Computed values

With HSE06, we obtain for a substitutional carbon impurity at the oxygen site in wurtzite zinc oxide (P6<sub>3</sub>mc) (charge 0, spin 1, about C1 symmetry, nucleus: O with 4 Zn at 1.97 to 1.98 Å, 3.19 Å from the atom with the most spin) a p-projected spin magnetization within the atom's PAW sphere of 0.036 electrons. Calculations on AlHI(ads) → AlI(ads) + H(ads) on the Cu(111) surface with harmonic transition-state theory on optB88-vdW//rev-vdW-DF2 (remark: the same calculation in rev-vdW-DF2 missed its lab check on barriers; an adsorbate has partly split) yield a log10(k<sub>1</sub>/s⁻¹), forward step, T = 200 °C of 9.9, a log10(k<sub>1</sub>/s⁻¹), forward step, T = 300 °C of 10.4 and a log10(k<sub>1</sub>/s⁻¹), forward step, T = 400 °C of 10.7. Calculations on gaseous InO2 (name: indium dioxide) with ωB97M-V//ωB97X-D3(BJ) yield an O 2p component of the MO emptied upon vertical ionization of 90 %, an In 5p component of the MO emptied upon vertical ionization of 7 % and a root-mean-square radius of the orbital emptied on vertical ionisation of 1.4 angstrom. With B2GP-PLYP-D3(BJ)//ωB97X-D3(BJ), we obtain for the gas-phase dissociative ionization e⁻ + CuCp(N2) → Cu(N2)⁺ + Cp + 2 e⁻ (remark: not checked against measurements) a 0 K thermochemical threshold energy of 10.33 eV. With ωB97M-V/C-PCM//B3LYP-D4, we obtain for the aqueous cleavage of the Si-Si bond of SiH-Si under the dimer of a nine-atom cage cut from Si(100) and capped with H (a cluster model of silicon) by water (3 further explicit waters, in pure water, direct path with no adduct) (remark: this method missed its lab check) a free energy of activation ΔG<sub>act</sub> (25 °C, max. rise from reactants or any prior minimum) of 142.0 kJ mol⁻¹ and a log₁₀(k<sub>TST</sub>/s⁻¹) per bond (pure H₂O, 25 °C) of -12.1. With r²SCAN, we obtain for an O atom (bonded to 2 In, 1 Ga and 1 Zn; 2.96 Å from the defect) at an O vacancy (charge 0; the missing O was bonded to 1 Ga and 2 Zn; nearest metals Ga at 1.6 Å, Zn at 1.7 Å, Zn at 1.7 Å, Zn at 3.0 Å and Zn at 3.2 Å) in amorphous In-Ga-Zn oxide (In:Ga:Zn = 5:1:3) (remark: such values missed their lab check; a learned potential made the glass) a C_Q (e²qQ/h) of ¹⁷O of 1.79 MHz and an EFG asymmetry parameter η of 0.68. Calculations on the gas-phase dissociative ionization e⁻ + pyrazine → C4H3N2 (SMILES [c]1cnccn1) + H⁺ + 2 e⁻ with B2GP-PLYP-D3(BJ)//ωB97X-D3(BJ) (remark: this method's mean absolute error is over its lab check's limit) yield a 0 K thermochemical threshold energy of 18.13 eV. Calculations on the reaction of the OH⁻ ion with SiH(GeH<sub>3</sub>)F-H (a cluster model of SiGe) in water that breaks the Si-H bond (3 further explicit waters, etchant at 1 mol/L, associative path) with r2SCAN-D4/SMD//B3LYP-D4 (remark: this method missed its lab check; no saddle was found, so a constrained structure stands in for it) yield a relative free energy of TS2 at 25 °C (Si-H cleavage, separated reactants taken as zero) of 20.8 kJ mol⁻¹. With LDA, we obtain for the polar Pca2₁ phase of HfO<sub>2</sub> with 6.25 cat.% Ta and N on 3.12% of anion sites (stress-free, one quasi-random Hf30Ta2O62N2 cell, single domain, axis 1 the long one and 3 along the polarization as counted from fluorite) (remark: not checked against measurements) an elastic constant C<sub>11</sub> of 432 GPa, an elastic constant C<sub>22</sub> of 423 GPa, an elastic constant C<sub>33</sub> of 414 GPa, an elastic constant C<sub>23</sub> of 144 GPa, an elastic constant C<sub>13</sub> of 136 GPa and an elastic constant C<sub>12</sub> of 171 GPa. With BEEF-vdW on rev-vdW-DF2 geometries, we obtain for an ordered monolayer of the carboxylic acid C19H38O2 (R-COOH → RCOO* + H*, R = octadecyl, H* on a surface anion) on bare monoclinic HfO<sub>2</sub>(001) substrate (3.79 molecules per nm², 1 per cell) (remark: not checked against measurements; includes a rearrangement of the surface) a grafting energy per molecule from the vapour onto the ungrafted surface (favourable when negative) of -2.84 eV. Calculations on the reaction Ta(NtBu)(NMe2)3 → C10H26N4Ta* + H* (by C-H scission; Ta(NtBu)(NMe2)3 = (tert-butylimido)tris(dimethylamido)tantalum) at a full inhibitor layer of butanethiol (bound by BuSH → C4H9* + S* + ½ H2; 2.7 per nm²), less one molecule per cell, on clean W(110) surface (1.48 nm² cell, gas at 10 Pa) with transition-state theory on rev-vdW-DF2//r2SCAN+rVV10 (remark: not checked against measurements; an unconfirmed saddle; assumes that the H is carried off; the inhibitors move aside, over an unknown barrier; with estimated vibrations) yield a log10 of the net rate per site in s⁻¹ at 150 °C, for this reaction in the absence of competing ones of -4.7, a log10 of the net rate per site in s⁻¹ at 250 °C, for this reaction in the absence of competing ones of -5.1 and a log10 of the net rate per site in s⁻¹ at 350 °C, for this reaction in the absence of competing ones of -5.3. Calculations on CoH(PF<sub>3</sub>)(ads) → Co(PF<sub>3</sub>)(ads) + H(ads) on the Co(0001) surface with harmonic transition-state theory on RPBE//rev-vdW-DF2 (remark: a ligand is bound by another atom than usual) yield a log10(k<sub>1</sub>/s⁻¹), forward step, T = 200 °C of 12.4, a log10(k<sub>1</sub>/s⁻¹), forward step, T = 300 °C of 12.5 and a log10(k<sub>1</sub>/s⁻¹), forward step, T = 400 °C of 12.7. Calculations on adsorbed RuO<sub>4</sub> on the Al-terminated (100) surface of RuAl at a preadsorbed Al coverage of 14.9 atoms nm⁻² (1.07 nm² cell) with r2SCAN+rVV10//rev-vdW-DF2 (remark: the same calculation in rev-vdW-DF2 missed its lab check on clean surfaces; the surface itself rearranges; an adsorbed state may be short-lived; it may split as it lands; the layer is metastable) yield an adsorption energy, with more negative values meaning stronger binding of -10.45 eV and an adsorption energy penalty vs. the clean surface (positive = weaker binding) of -2.16 eV. Calculations on the gas-phase ion-pair formation e⁻ + AlHPh → AlH⁺ + Ph⁻ + e⁻ with B2GP-PLYP-D3(BJ)//ωB97X-D3(BJ) (remark: not checked against measurements) yield a 0 K thermochemical threshold energy of 9.55 eV. Calculations on Ta4/Al(111) (unreacted with the surface) with GGA-PBEsol (remark: the same calculation in r2SCAN+rVV10 missed its lab check; rests on an intact structure that is metastable against reacting with the surface) yield an energy of the heaped or upright form less the flat-lying form of 0.95 eV. Calculations on the gas-phase reaction CH3C(CH3)C(CH3)CH3 → dmbd + H2 (dmbd: 2,3-dimethylbutadiene) with ωB97M-V//PBE0-D3(BJ) (remark: not checked against measurements) yield an enthalpy of reaction at 298 K of 116.6 kJ mol⁻¹. With PBEsol ΔSCF on HSE06 geometries, we obtain for an O atom (bonded to 1 Al at 1.85 Å and 2 Zr at 2.04 to 2.15 Å; 2.9 Å from the defect's centre; 1.7 Å into the amorphous ZrO2 from the interface) at an O vacancy (charge 0; 3.1 Å into the amorphous ZrO2 from the interface) in a stack of amorphous Al<sub>2</sub>O<sub>3</sub> with an amorphous ZrO<sub>2</sub> overlayer (remark: atoms' shifts narrowly missed their lab check; one small model of the interface; includes a wider rearrangement of the stack) an O 1s BE shift vs. the same atom without the defect of 0.29 eV, an initial-state contribution to the O 1s core-level shift relative to the same atom without the defect of 0.36 eV and a final-state (screening) contribution to the O 1s binding energy shift relative to the same atom in the defect-free structure of -0.07 eV. With scalar-relativistic r2SCAN, we obtain for an isolated neutral Ni–Sb atom pair (lowest electronic state found, spin-unrestricted) an expectation value of the total spin-squared operator S² at r = 1.3 Å of 3.76, an expectation value of the total spin-squared operator S² at r = 1.4 Å of 3.76, an expectation value of the total spin-squared operator S² at r = 1.5 Å of 0.76, an expectation value of the total spin-squared operator S² at r = 1.6 Å of 0.76, an expectation value of the total spin-squared operator S² at r = 1.8 Å of 0.76 and an expectation value of the total spin-squared operator S² at r = 2 Å of 0.95. With PBEsol ΔSCF on r2SCAN geometries, we obtain for a nitrogen interstitial defect in 4H-silicon carbide (P6<sub>3</sub>mc) (4H polytype, charge +1, on the C site with 4 Si at 1.88 to 1.90 Å, atom: Si with 1 N at 1.77 Å and 3 C at 1.83 to 1.89 Å, 1.8 Å from the defect) (remark: such values missed their lab check; the frozen core may make Si's shifts 10 to 20% too large) a Si 2p XPS chemical shift vs. the equivalent site in the defect-free crystal of 0.85 eV and a Si 2p core-level shift with respect to the site-averaged pristine bulk value of 0.83 eV. Calculations on gaseous BOF (name: fluorooxoboron) with ωB97M-V without VV10//ωB97X-D3(BJ) (remark: not checked against measurements) yield an average static electronic dipole polarizability of 2.51 Å^3. With GGA-PBEsol, we obtain for V_Rh–V_Si complex in RhSi (rhodium silicide) (Pnma) (remark: not checked against measurements) a binding energy E<sub>b</sub> (Si vacancy and Rh vacancy, energy released on pairing) of 0.82 eV. With HSE06 on r2SCAN geometries, we obtain for an O atom (bonded to 4 Ga; 2.29 Å from the defect) at interstitial H (charge -1; as a hydroxyl; nearest metals Ga at 2.4 Å, Ga at 2.5 Å, Ga at 2.5 Å, Ga at 2.6 Å and Ga at 2.9 Å) in Ga<sub>2</sub>O<sub>3</sub> in the amorphous phase (remark: such values missed their lab check; a learned potential made the glass; metals trap two of the electrons, and in HSE06 such forms are almost never as stable as charge +1) a C_Q (e²qQ/h) of ¹⁷O of 4.53 MHz. With r2SCAN with a full core hole, we obtain for an O atom (neighbours In at 2.07 Å (which has 5 O), In at 2.12 Å (6 O), In at 2.14 Å (6 O)) in a-In–Ga–Zn–O with cation ratio In:Ga:Zn = 4:2:3 (defect-free, quenched sample 3, 1 eV broadening, energy scale calibrated to ZnO's measured peak) (remark: such values missed their lab check; a learned potential made the glass) a leading-edge position of the O K-edge XAS at σ<sub>abs</sub> = 0.25 Mb of 531.22 eV, an intensity-weighted mean energy of the O K-edge absorption (528–548 eV) of 538.23 eV, an oxygen K-edge absorption peak energy (1st of 3 peaks) of 532.9 eV, an O K-edge absorption peak energy (2nd of 3 peaks) of 538.7 eV and a photon energy at the 3rd of 3 O K-edge absorption maxima of 544.0 eV. With harmonic transition-state theory on RPBE//rev-vdW-DF2, we obtain for the surface reaction NH<sub>3</sub>(ads) + Cl(ads) → NH<sub>2</sub>(ads) + HCl(ads) on Mo(111) (remark: freeing the products takes more than this barrier; a reactant or product has no intact minimum) a log10(k<sub>f</sub>/s⁻¹) at 200 °C, per site at unit coverages of -5.2, a log10(k<sub>f</sub>/s⁻¹) at 300 °C, per site at unit coverages of -2.1 and a log10(k<sub>f</sub>/s⁻¹) at 400 °C, per site at unit coverages of 0.1. With RPBE//rev-vdW-DF2, we obtain for F atom transfer from adsorbed SiFI to the Si-terminated CoSi<sub>2</sub>(111) surface, leaving SiI* an intrinsic activation energy of the surface step, from the adsorbed reactant of 0.85 eV. With DD-PBE0, we obtain for self-trapped holes (a peroxide at charge +2) in amorphous InGaZnO4 of low density (5.24 g/cm³) (on atoms within a few Å of an O site at the top of the valence band, originally bonded to Ga at 1.88 Å, Zn at 1.90 Å, In at 2.06 Å, Fermi level at the conduction band minimum, against the perfect film) (remark: a learned potential made the glass; not checked against measurements, and a related check on crystals missed; a single hole may be bound too weakly; one site in one model) a ΔE<sub>f</sub> (charge +1) of 2.30 eV. Calculations on (111)-oriented bixbyite-phase In<sub>2</sub>O<sub>3</sub> with HCl adsorbed on its previously bare surface at an areal density of 0.6 nm⁻² (1.78 nm² cell) with r2SCAN+rVV10 yield a mean net atomic charge (Bader) of added H with 1 O neighbours of 0.59 e and a d(H-O), mean for added H bonded to 1 O of 0.964 angstrom. With HSE06 ΔSCF on r2SCAN geometries, we obtain for B on Ge's site next to interstitial O in diamond-cubic Ge (Fd-3m) (at the measured lattice, charge -1, atom: Ge with 1 O at 1.79 Å and 3 Ge at 2.43 Å, 1.8 Å from the defect) (remark: such values missed their lab check; one k-point can split like atoms by about 0.3 eV; it made Ge-O's shifts about four times too small) a Ge 2p core-level binding energy shift from the defect-free crystal of 0.18 eV. With ωB97X-D3(BJ), we obtain for the gas-phase ligand exchange MoCl5 + AlH(CH3)2 → MoHCl4 + Al(CH3)2Cl a d(Mo–H) of the new bond in the first product of 1.64 angstrom, a Mo–H Mayer bond order in the first product (new bond) of 0.92, a Mo Hirshfeld charge (first product) of 0.61 e, a r(Al–Cl) for the bond formed in the second product of 2.11 angstrom, a Mayer bond index for the Al-Cl bond formed in the second product of 1.14 and a Hirshfeld charge on Al in the second product of 0.58 e. With ωB97M-V//ωB97X-D3(BJ), we obtain for the gas-phase dissociative ionization e⁻ + CrCp2 → CrCp + Cp⁺ + 2 e⁻ (remark: not checked against measurements) a 0 K thermochemical threshold energy of 12.13 eV. With r²SCAN, we obtain for an O atom (bonded to 2 In and 2 Zn; 3.13 Å from the defect) at interstitial H (charge +1; as a hydroxyl; nearest metals Zn at 2.5 Å, Zn at 2.5 Å, Zn at 2.5 Å, Zn at 2.6 Å and Zn at 2.7 Å) in amorphous oxide of In and Zn in the atomic ratio 1:3 (remark: not checked against measurements; a learned potential made the glass; without the cell's charged background, about 0.2 eV higher per unit of positive charge; with the core hole its sign may differ) an initial-state O 1s binding energy relative to the average for oxygen in the defect-free film of -0.14 eV and an initial-state O 1s core-level binding energy shift relative to the same atom in the defect-free structure of 0.07 eV. With r²SCAN, we obtain for Ga-site-doped GaAs (F-43m) with 8.1×10²⁰ Cd atoms per cm³ (3.7% of that sublattice) (periodic array of neutral dopants, at the undoped r2SCAN lattice, no spin-orbit coupling) (remark: not checked against measurements) an ε<sub>v</sub> − ε<sub>F</sub> for the undoped host with a jellium background at matched hole concentration of 0.251 eV.